Computed values

DFT-r2SCAN gives Mg2LaAs2 (P-3m1, #164) (+1.5% isotropic strain within the (0001) plane) a DOS near EF (about ±0.2 eV) of 0.378 states/eV per atom, a strain energy per atom of 3.687 meV/atom and a mean in-plane stress (negative in compression) of 1.697 GPa.

DFT (LDA) gives Ti3CoPd2Ge3 (Amm2, #38) (-0.5% isotropic strain within the (001) plane) a DOS near EF (about ±0.2 eV) of 0.834 states/eV per atom.

DFT-PBEsol gives Nb2Co7 (C2/m, #12) (at p = 10 GPa) a DOS near EF (about ±0.2 eV) of 1.502 states/eV per atom, a degree of spin polarisation around EF of -36.44 % and a maximum site-projected spin moment of 0.764 Bohr magnetons.

DFT-PBEsol predicts that HgInAs (C2/m) (-1.2% uniaxial strain along [001]) has a DOS near EF (about ±0.2 eV) of 0.342 states/eV per atom and a uniaxial normal stress (compression negative) of -0.667 GPa.

DFT-PBEsol gives CoNiCu3Al5 (P4mm) a DOS near EF (about ±0.2 eV) of 0.266 states/eV per atom, a degree of spin polarisation around EF of -9.01 % and a maximum site-projected spin moment of 0.559 Bohr magnetons.

DFT-r2SCAN predicts that Zr2MoSiC4 (P3m1, #156) has a DOS near EF (about ±0.2 eV) of 0.369 states/eV per atom.

BLYP predicts that A15 V3Au (ε_[110] = +1%, uniaxial) has a DOS near EF (about ±0.2 eV) of 1.784 states/eV per atom.

LAK gives MgGa (C2/m, #12) (ε_[001] = +1.6%, uniaxial) (remark: doubtful: the cells may differ in a second way, such as a distortion that only some of them made, so their differences needn't come from the stated change) a DOS near EF (about ±0.2 eV) of 0.347 states/eV per atom and a mean magnitude of the group velocity on the Fermi surface of 11.06 10⁵ m/s.